First-principles data

When the (1 0 0) surface plane of Ta4Ir (I4/m, No. 87) (film thickness 7.1 Å) is calculated with BEEF-vdW (remark: doubtful: it includes the strain energy of another functional's geometry), the surface energy is 2.79 J/m². We ran rMS-RPBEl on the (10-10) surface plane of Ru4Pt (P63/mmc, No. 194) (film thickness 9.4 Å) (remark: doubtful: it includes the strain energy of another functional's geometry) and found that its surface energy is 2.85 J/m². We ran PET-OMat-S (machine-learned potential) on the (0 1 0) surface plane of TcP3 (Pnma, No. 62) (film thickness 7.7 Å) and found that its surface energy is 1.45 J/m². When the (1 0 0) surface plane of Mg2PtAg3O6 (C2/m, No. 12) (film thickness 7.6 Å) is calculated with DFT (PBEsol), the surface energy is 0.99 J/m². When the (10-10) surface of Ti2CSb (P63/mmc) (5.6 Å film) is calculated with r²SCAN+SOC (remark: doubtful: it includes the strain energy of another functional's geometry), the surface energy is 2.19 J/m². When the (10-10) surface plane of Na6OTe2 (P-3m1, No. 164) (film thickness 5.9 Å) is calculated with hybrid DFT (HSE06), the surface energy is 0.41 J/m². We ran hybrid DFT (HSE06) on the (1 1 0) surface plane of Hf4RhCu (P4/mmm, No. 123) (film thickness 9.0 Å) (remark: doubtful: it includes the strain energy of another functional's geometry) and found that its surface energy is 1.92 J/m². When the (1 0 0) surface plane of Sr5S4Se (C2/m, No. 12) (film thickness 6.1 Å) is calculated with r²SCAN+D3(BJ)-ATM, the surface energy is 1.37 J/m². We ran PET-OMat-S (machine-learned potential) on the (0 1 0) surface plane of TaRu (Cmmm, No. 65) (film thickness 10.1 Å) and found that its surface energy is 2.70 J/m². When the (11-20) surface plane of Pb2Cd2SnSe5 (R-3m, No. 166) (film thickness 6.3 Å) is calculated with DFT (PBEsol), the surface energy is 0.48 J/m². When the (0 1 0) surface plane of NiAgIn2 (Imm2, No. 44) (film thickness 8.6 Å) is calculated with HISS (remark: doubtful: it includes the strain energy of another functional's geometry), the surface energy is 0.93 J/m². When the (1 1 0) surface plane of L21 TiCu2Al (film thickness 4.2 Å) is calculated with hybrid DFT (HSE06) (remark: doubtful: it includes the strain energy of another functional's geometry), the surface energy is 1.81 J/m². When the (10-10) surface plane of Zr3CoAl3Sn2 (P-62m, No. 189) (film thickness 18.1 Å) is calculated with hybrid DFT (HSE06) (remark: doubtful: it includes the strain energy of another functional's geometry), the surface energy is 1.24 J/m². We ran PET-MAD-S 1.6 (machine-learned potential) on the (1 1 0) surface plane of ScZrInGa (P4mm, No. 99) (film thickness 8.7 Å) and found that its surface energy is 1.32 J/m². We ran r²SCAN+rVV10 on the (11-20) surface plane of LuCuO2 (R-3m, No. 166) (film thickness 6.8 Å) and found that its surface energy is 1.33 J/m². We ran hybrid DFT (HSE06) on the (10-10) surface of Pd5Zn (P-62m) (12.3 Å film) (remark: doubtful: it includes the strain energy of another functional's geometry) and found that its surface energy is 1.56 J/m². We ran r²SCAN+SOC on the (1 0 0) surface plane of LaPdGeN (P4/nmm, No. 129) (film thickness 5.9 Å) and found that its surface energy is 1.18 J/m². When the (110) surface of V5RhPt4 (P4/mmm) (3.8 Å film) is calculated with DFT (r2SCAN), the surface energy is 2.65 J/m². When the (1 1 0) surface plane of Rh4CoAl5 (P4/mmm, No. 123) (film thickness 8.3 Å) is calculated with DFT (PBEsol), the surface energy is 2.15 J/m². We ran hybrid DFT (HSE06) on the (10-10) surface of La3PdGa3Ge2 (P-62m) (6.3 Å film) (remark: doubtful: it includes the strain energy of another functional's geometry) and found that its surface energy is 0.89 J/m². When the (11-20) surface plane of AgCu3 (R-3m, No. 166) (film thickness 5.3 Å) is calculated with DFT (r2SCAN), the surface energy is 1.38 J/m². When the (110) surface of Sc2Zr2Ag (I4/mmm) (6.7 Å film) is calculated with DFT-LDA (remark: doubtful: it includes the strain energy of another functional's geometry), the surface energy is 1.41 J/m². We ran hybrid DFT (HSE06) on the (0 1 0) surface plane of ScZnSn (Pnma, No. 62) (film thickness 8.6 Å) (remark: doubtful: it includes the strain energy of another functional's geometry) and found that its surface energy is 1.01 J/m². When the (1 0 0) surface plane of Sr2MgIn2 (P4/mbm, No. 127) (film thickness 15.8 Å) is calculated with DFT (r2SCAN), the surface energy is 0.65 J/m².